First-principles data

PdTaNbS6 (space group Cm, No. 8), neutral native Ta interstitial, 27-atom cell
functional: PBE+D3(BJ)
density of states within about 0.4 eV of the Fermi energy: 0.302 states/eV per atom

Si8C7Ge (space group Pm, No. 6), N on the C site (site 1 of 7), 14.3% N
functional: PBE
density of states within about 0.4 eV of the Fermi energy: 0.169 states/eV per atom

ZrCuSiAs (space group P4/nmm, No. 129)
functional: LDA
density of states within about 0.4 eV of the Fermi energy: 0.202 states/eV per atom

LiFeP (space group P4/nmm, No. 129), Cr on the Fe site, 25% Cr
functional: TPSS
density of states within about 0.4 eV of the Fermi energy: 0.598 states/eV per atom
DOS spin polarization near E_F: -26.95 %
net spin magnetization integrated over the cell: 2.303 μ_B
largest atomic spin magnetic moment: 0.798 μ_B

ordered PtS0.4Se1.6 (space group P-3m1, No. 164), neutral native Pt interstitial, 45-atom cell
functional: optB88-vdW
density of states within about 0.4 eV of the Fermi energy: 0.296 states/eV per atom

ordered PdSi0.5Ge0.5 (space group Pmc21, No. 26), Bi on the Ge site, 25% Bi
functional: r2SCAN
density of states within about 0.4 eV of the Fermi energy: 0.304 states/eV per atom

hcp Al, neutral O interstitial defect, 36-atom cell
functional: PBE
density of states within about 0.4 eV of the Fermi energy: 0.400 states/eV per atom

HfTiN (space group Cmmm, No. 65), Pb on the Ti site, 1 in 8
functional: PBEsol
density of states within about 0.4 eV of the Fermi energy: 0.520 states/eV per atom

rock-salt ZrN, C on the N site, 12.5% C
functional: LAK
density of states within about 0.4 eV of the Fermi energy: 0.303 states/eV per atom

TiIrSi2 (space group P21/m), neutral Ir vacancy, 32-atom cell
functional: WC
density of states within about 0.4 eV of the Fermi energy: 0.515 states/eV per atom

Mo4Cr4CN7 (space group P3m1, No. 156)
functional: PBEsol
remark: doubtful
density of states within about 0.4 eV of the Fermi energy: 0.577 states/eV per atom

Pd2TeSe3 (space group Pc), neutral Pd vacancy (next to 4 Se and 2 Te), 24-atom cell
functional: rev-vdW-DF2
density of states within about 0.4 eV of the Fermi energy: 0.580 states/eV per atom

Mo3Re (space group P4/mmm, No. 123)
functional: SCAN
density of states within about 0.4 eV of the Fermi energy: 0.734 states/eV per atom

ordered Ta0.25Nb0.75N (space group Imm2, No. 44)
functional: optB88-vdW
density of states within about 0.4 eV of the Fermi energy: 0.194 states/eV per atom

tetragonal WSi2 (space group I4/mmm, No. 139), neutral antisite Si on the W sublattice, under -3.6% of biaxial strain in the (001) plane, 27-atom cell
functional: PBEsol
density of states within about 0.4 eV of the Fermi energy: 0.246 states/eV per atom

Ti4PdPtNi2Si4 (space group Pm, No. 6)
functional: LDA
density of states within about 0.4 eV of the Fermi energy: 0.514 states/eV per atom